In5AlAs3Sb3 (Amm2), neutral Al-on-Sb antisite (6-fold site), 24-atom cell, from the pure elements
functional: PBEsol+D3(BJ)
remark: doubtful: it includes the strain energy of another functional's geometry
formation energy: 1.0 eV

rhombohedral ScInSe$_{2}$ (R3m), (11$\bar{2}$0)-oriented surface, 9.6 Å film
functional: DFT (PBEsol)
EA: 4.0 eV

La2Sb (P4/nmm), (001) surface, 9.0 Å film
functional: r2SCAN+SOC
WF: 2.0 eV

Al2GaP2As (Imm2), Si substituting for Al (next to 2 As and 2 P), 1 in 10
functional: r2SCAN meta-GGA
computed width of the largest electronic gap close to E$_{F}$: 1.669 eV
computed gap between the highest occupied and lowest unoccupied levels: 0.000 eV

monoclinic Cd$_{3}$SeTe$_{2}$ (Cc), (010)-oriented surface, 13.5 Å film
functional: DFT (PBEsol)
γ$_{surf}$: 0.3 J/m²

monoclinic Y$_{6}$ScGaN$_{8}$ (P2/m), neutral N self-interstitial, 32-atom cell
functional: r2SCAN+SOC
computed gap between the highest occupied and lowest unoccupied levels: 0.000 eV

trigonal ordered HfS$_{1.6}$Se$_{0.4}$ (P3m1), neutral Se on the S site (site 8 of 8), 45-atom cell, from the pure elements
functional: HSE06+D3(BJ)
remark: doubtful: it includes the strain energy of another functional's geometry
formation energy: 0.5 eV

tetragonal Zn$_{4}$Se$_{2}$STe (I$\bar{4}$2m)
functional: SevenNet-l3i5 (machine-learned potential)
formation energy from the elements: -0.7 eV/atom

rhombohedral RbAlSbH (R3m), (11$\bar{2}$0)-oriented surface, 13.1 Å film
functional: DFT (PBEsol)
γ$_{surf}$: 0.4 J/m²

hexagonal Cu$_{3}$Sn (P6$_{3}$/mmc)
functional: DFT-LDA
electronic density of states near the Fermi level (within about 0.4 eV): 0.256 states/eV per atom

alpha-cristobalite GeO$_{2}$ (P4$_{1}$2$_{1}$2), (001)-oriented surface, 9.0 Å film
functional: DFT (PBEsol)
ionization potential: 8.1 eV

tetragonal BaRuP (P4/nmm), (100)-oriented surface, 6.0 Å film
functional: r2SCAN meta-GGA
WF: 2.8 eV